* BaZn3Al4 [P4/mmm], Ge atom occupying an Al lattice site, 1 in 16: PBEsol (remark: doubtful) ΔE_sub 0.0 eV
* WVS3Se [P3m1], Sb atom occupying a S lattice site (site 1 of 6), 1 in 18: r2SCAN+D3(BJ) ΔE_sub 3.0 eV
* AlB2-type TiB2, Ga atom occupying a Ti lattice site, 1 in 8: PBEsol ΔE_sub 5.6 eV
* Sn8Ge3Si5 [Pm], Pb atom occupying a Sn lattice site (site 7 of 8), 1 in 16: PBEsol ΔE_sub 0.5 eV
* Co2AgCu [I4/mmm], Ni atom occupying a Cu lattice site, 1 in 9: r²SCAN (remark: doubtful: it includes the strain energy of another functional's geometry) ΔE_sub 0.0 eV
* Ag3AsS4 [Pmn21], Na atom occupying an Ag lattice site (site 2 of 2), 1 in 12: LDA (remark: doubtful: it includes the strain energy of another functional's geometry) ΔE_sub -1.7 eV
* BaLaCuSe3 [Pnma], Ca substituting for La, 1 in 8: PBEsol ΔE_sub 1.5 eV
* Mo3Ir [Pm-3n], Sn substituting for Ir, 1 in 8: r2SCAN+SOC ΔE_sub 0.8 eV
* HfGe3O8 [P2/m], Ag substituting for Ge (site 2 of 2), 1 in 12: r2SCAN+D3(BJ) ΔE_sub 6.9 eV
* La5Ru3Ga2 [I213], Pb atom occupying a Ga lattice site, 1 in 8: r²SCAN (remark: doubtful) ΔE_sub 0.3 eV
* SrCu2O3 [Cmmm], Br atom occupying an O lattice site (6-fold site), 1 in 18: r²SCAN ΔE_sub 3.4 eV
* MgB7 [Imma], Ga atom occupying a B lattice site (site 5 of 5), 1 in 56: SevenNet-0+D3(BJ) (machine-learned potential) ΔE_sub 1.7 eV
* La2O3 [C2/m], F atom occupying an O lattice site (6-fold site), under -1% of biaxial strain in the (11-20) plane, 1 in 18: SevenNet-l3i5+D3(BJ) (machine-learned potential) ΔE_sub -0.3 eV
* wurtzite CdTe, Be atom occupying a Cd lattice site, 1 in 18: SCAN+rVV10 (remark: doubtful: it includes the strain energy of another functional's geometry) ΔE_sub 0.3 eV
* Mo3VS3Se5 [P3m1], Sb substituting for Se (site 4 of 5), 1 in 15: rVV10 ΔE_sub 1.9 eV
* geikielite (MgTiO3) [R-3], Zn substituting for Ti, 1 in 8: PBEsol ΔE_sub 9.1 eV
* Ag3CuIn4Te8 [P-4], Ge atom occupying an In lattice site (site 2 of 3), 1 in 8: vdW-DF2 (remark: doubtful: it includes the strain energy of another functional's geometry) ΔE_sub 0.9 eV
* FeRh2Se4 [P-1], Cr atom occupying a Fe lattice site, 1 in 4: HSE06 (remark: doubtful: it includes the strain energy of another functional's geometry) ΔE_sub -2.1 eV
* ZrNiAl [P-62m], Sc atom occupying a Zr lattice site, 1 in 9: PET-OMAD-S (machine-learned potential) ΔE_sub 0.0 eV
* CrHfCN [Cm], Fe substituting for Cr, 1 in 8: r²SCAN (remark: doubtful) ΔE_sub 1.9 eV
* Lu3TlC [Pm-3m], Si atom occupying a C lattice site, 1 in 8: PBEsol ΔE_sub 2.4 eV
* CaNi2Ga [C2/m], Ti atom occupying a Ca lattice site (20-fold site), 1 in 9: HSE06 (remark: doubtful: it includes the strain energy of another functional's geometry) ΔE_sub 0.9 eV
* D022 VAl3 [I4/mmm], Hg substituting for Al (site 2 of 2), 1 in 27: mBEEF (remark: doubtful: it includes the strain energy of another functional's geometry) ΔE_sub 1.0 eV
* Pt2Al3 [P-3m1], Mg atom occupying a Pt lattice site, 1 in 18: HSE06 (remark: doubtful: it includes the strain energy of another functional's geometry) ΔE_sub 3.3 eV